DFT results

Compound & Case & Functional & Remark & Result \\
\hline
amorphous Ga-Zn oxide (Ga:Zn = 5:1) & Ga atom (bonded to 4 O; 3.77 Å from the defect) at an O vacancy (charge +2; the missing O was bonded to 3 Ga; nearest metals Ga at 1.8 Å, Ga at 2.4 Å, Ga at 2.6 Å, Ga at 2.9 Å and Ga at 3.3 Å) & HSE06 on r2SCAN geometries & such values missed their lab check; a learned potential made the glass; includes a lasting rearrangement of the glass & quadrupole coupling C_Q of ⁷¹Ga 20.0 MHz \\
Ga$_2$O$_3$ in the amorphous phase & Ga atom (bonded to 4 O; 3.90 Å from the defect) at an O vacancy holding two H (charge +2; as one H on metal and a hydroxyl; the missing O was bonded to 3 Ga; nearest metals Ga at 1.8 Å, Ga at 1.9 Å, Ga at 2.3 Å, Ga at 3.0 Å and Ga at 3.7 Å) & r2SCAN & such values missed their lab check; a learned potential made the glass & quadrupole coupling C_Q of ⁷¹Ga 19.3 MHz; field-gradient asymmetry η 0.32 \\
a-Ga-Zn-O (cation ratio Ga:Zn = 2:1) & Ga atom (bonded to 4 O at 1.83 to 1.95 Å), defect-free, quenched sample 8 & r2SCAN with semicore states & such values missed their lab check; a learned potential made the glass & quadrupole coupling C_Q of ⁷¹Ga 28.2 MHz \\
a-In-Ga-O (cation ratio In:Ga = 1:5) & Ga atom (bonded to 5 O at 1.86 to 2.09 Å), defect-free, quenched sample 4 & r2SCAN with semicore states & such values missed their lab check; a learned potential made the glass & quadrupole coupling C_Q of ⁷¹Ga -14.7 MHz \\